Computed values

* monoclinic ZrO2 (P21/c), Al on Zr's site next to C on O's site: DFT (r2SCAN) lowest energy found at a separation of 3.88 Å relative to the nearest-neighbor pair (charge state -3) -0.18 eV, lowest energy found at a separation of 4.05 Å relative to the nearest-neighbor pair (charge state -3) 0.05 eV, lowest energy found at a separation of 4.27 Å relative to the nearest-neighbor pair (charge state -3) -0.27 eV, lowest energy found at a separation of 4.4 Å relative to the nearest-neighbor pair (charge state -3) -0.23 eV, lowest energy found at a separation of 4.47 Å relative to the nearest-neighbor pair (charge state -3) 0.03 eV, lowest energy found at a separation of 4.52 Å relative to the nearest-neighbor pair (charge state -3) -0.17 eV